HfZrO4 (Pc), La on Hf's site next to N on O's site, polar orthorhombic phase, Hf and Zr in alternate (001) planes, charge +1, spin 1/2, on the O site with 2 Hf and 2 Zr at a mean 2.19 Å, about C1 symmetry, nucleus: O with 2 Hf at 2.11 to 2.25 Å and 2 Zr at 2.16 to 2.38 Å, 2.63 Å from the atom with the most spin by r2SCAN on HSE06 geometries (remark: this charge is never the stable one; in a test radical the isotropic part was over 25% off the all-electron value) => isotropic ¹⁷O HFCC -3.79 MHz, A_dip(¹⁷O) (A∥ = A_iso + 2A_dip) -3.16 MHz
α-Al2O3 (R-3c, No. 167), O–La defect pair (O_i–La_Al), charge +1, spin 1/2, about C1 symmetry, nucleus: O with 1 O at 1.32 Å, 1 Al at 1.78 Å and 1 La at 2.56 Å, part of the defect and with the most spin by HSE => isotropic ¹⁷O HFCC -39.6 MHz, A_dip(¹⁷O) (A∥ = A_iso + 2A_dip) -92.3 MHz, ¹⁷O nuclear quadrupole coupling e²Qq/h 15.0 MHz, η 0.83, spin density integrated over the atom's Voronoi cell 0.500 electrons, s-orbital spin population in the atom's PAW sphere 0.008 electrons
hafnium oxide (HfO2) (Pca21, No. 29), Si–La defect pair (Si_Hf–La_Hf), charge 0, spin 1/2, about C1 symmetry, nucleus: O with 3 Hf at 2.06 to 2.12 Å, 2.56 Å from the atom with the most spin by HSE (remark: a lower, rearranged state exists; the electron may be partly the host's own) => isotropic ¹⁷O HFCC -8.47 MHz, A_dip(¹⁷O) (A∥ = A_iso + 2A_dip) -8.13 MHz, ¹⁷O nuclear quadrupole coupling e²Qq/h 1.69 MHz, η 0.50, spin density integrated over the atom's Voronoi cell 0.045 electrons, s-orbital spin population in the atom's PAW sphere 0.001 electrons
monoclinic ZrO2 (P21/c, No. 14), Mo replacing Zr (Mo_Zr), charge 0, spin 1, about C1 symmetry, nucleus: O with 1 Mo at 2.05 Å and 2 Zr at 2.06 to 2.13 Å, 2.05 Å from the atom with the most spin by r2SCAN on HSE06 geometries (remark: in a test radical the isotropic part was over 25% off the all-electron value) => isotropic ¹⁷O HFCC -2.29 MHz, A_dip(¹⁷O) (A∥ = A_iso + 2A_dip) -2.85 MHz